Calculated properties

pristine α-Al2O3(0001), C atom (in C5H7O2; bonded to O and 2 C; one of 2 alike) of reacted acetylacetone (enol) (split into C5H7O2 (on Al) and H (on O)), surface coverage 0.73 nm⁻²
functional: HSE06 ΔSCF on r2SCAN+rVV10 geometries
remark: not checked against measurements; other products may be lower; less sure, as electrons probably drifted into a level that the hole pulls down
shift in carbon 1s binding energy from that of carbon bonded to O and 2 C in gaseous acetylacetone at heavy-atom distances of 1.31, 1.38 and 1.49 Å: -0.24 eV

amorphous SiO2 with a surface OH density of 4.1 nm⁻², C atom (in C7H20NSi, which has no bond to the surface; bonded to 3 H and Si; one of 3 alike) of reacted SiMe3(NEt2) (turned into C7H20NSi (with H from the slab, with no bond to the surface)), surface coverage 0.69 nm⁻²
functional: r2SCAN ΔSCF on r2SCAN+rVV10 geometries
remark: not checked against measurements; one small patch, and a learned potential made the glass; the surface is metastable, as it has a lower form; other products may be lower
core-level C 1s binding-energy shift (relative to C bonded to 3 H and Si in gaseous SiMe3(NEt2)): 0.53 eV
initial-state part of the C 1s shift (relative to C bonded to 3 H and Si in gaseous SiMe3(NEt2)): 1.18 eV
final-state (screening) part of the C 1s shift (relative to C bonded to 3 H and Si in gaseous SiMe3(NEt2)): -0.65 eV

Si(111), with one H on each top Si atom, C atom (in C5H3F6O2; bonded to H, O and 2 C) of reacted hexafluoroacetylacetone (enol) (turned into C5H3F6O2 (with H from the slab, on Si)), coverage 0.87 per nm²
functional: PBEsol ΔSCF on r2SCAN+rVV10 geometries
remark: not checked against measurements; other products may be lower
BE(C 1s) minus that of C bonded to O and 2 C in H(hfac) gas with non-H neighbors at 1.23, 1.43 and 1.54 Å: -2.50 eV

hydroxylated m-HfO2(-111) with terminal and bridging OH coverages of 2.3 and 2.3 nm⁻², C atom (in C6H17HfN2O; bonded to 2 H, N and C; one of 2 alike) of the adsorbed product of the step O-Hf(NEtMe)3* + H2O → O-Hf(NEtMe)2(OH)* + HNEtMe (earlier: Hf(NEtMe)4 binds at O-H and loses NEtMe as HNEtMe), surface coverage 0.76 nm⁻²
functional: HSE06 ΔSCF on r2SCAN+rVV10 geometries
remark: not checked against measurements; the product may have lower forms
C 1s binding energy shift relative to C bonded to 2 H, N and C in gas-phase Hf(NEtMe)4: -0.06 eV